DFT results

Task: estimate the PBEsol result for ordered Hf₀.₄Zr₀.₂Ti₀.₄N (space group I4/mmm).
Answer: lattice parameter a 3.123 Å, unit-cell parameter c 22.07 Å, density 9.475 g/cm³, average nearest-neighbor distance ⟨dNN⟩ 2.170 Å and shortest nearest-neighbor distance 2.136 Å

Task: estimate the PBE+D3(BJ) result for CuI (space group P3m1).
Answer: lattice parameter a 4.078 Å and unit-cell parameter c 21.24 Å

Q: What does PBEsol give for In₃PSb₂ (space group Imm2)?
A: The lattice parameter a is 4.443 Å, the lattice constant b is 13.34 Å, the unit-cell parameter c is 6.271 Å, the density is 5.531 g/cm³, the average nearest-neighbor distance ⟨dNN⟩ is 2.636 Å and the shortest nearest-neighbor distance is 2.545 Å.

Task: estimate the PBEsol result for LaSn2 (space group Cmmm).
Answer: lattice parameter a 4.539 Å, lattice constant b 15.62 Å, unit-cell parameter c 4.703 Å, density 7.497 g/cm³, average nearest-neighbor distance ⟨dNN⟩ 3.207 Å and shortest nearest-neighbor distance 3.145 Å